r²SCAN molecular dynamics predicts that the recoil ejection of HfCl from the surface of aminated monoclinic HfO2(001), with 3.8 bridging NH2 and 3.8 bridging OH per nm², then modified (NH2 replaced by Cl: 0.9 per nm²) (kick along the outward normal to the group HfCl as a whole, which has 5 Hf-O bonds to the surface and whose Hf lies 2.54 Å below the highest atom, 1.06 nm² cell at 0 K, one trajectory after a recoil of 17.14 eV, the departing fragment being the kicked atoms with any ligands that hung on them, less any that have broken away) (remark: may be off, as the trajectory didn't conserve energy well) has a restoring force acting on the outgoing fragment, t = 281.8 fs of 0.24 eV/Å, a restoring force acting on the outgoing fragment, t = 314.8 fs of 0.09 eV/Å and a restoring force acting on the outgoing fragment, t = 347.8 fs of 1.70 eV/Å.